According to DFT-LDA, arsenic incorporated on the sulfur sublattice (site 2 of 4) in monoclinic HfSn3S8 (#10) (12.5% As) (remark: doubtful) has a total spin moment ms of the cell of 0.002 μ_B and a maximum local spin moment of 0.001 μ_B.

At the DFT (PBE) level, PbSnTe2 (C2/m) shows a volume per atom of 34.2 Å3/atom.

According to DFT-LDA, a neutral phosphorus antisite on the aluminum site (next to 1 As and 3 Sb) in trigonal Al6As2PSb3 (#157) (36-atom cell, from the pure elements) (remark: doubtful: it includes the strain energy of another functional's geometry) has an E_form of 1.88 eV.

Experimentally, Sb2Se3 (Pnma) has an electron affinity of 4.15 eV. At the PBE+D2 level, a 2D form of orthorhombic Sb2Se3 (#62) (2 layers) shows an electron affinity (EA) of 4.21 eV.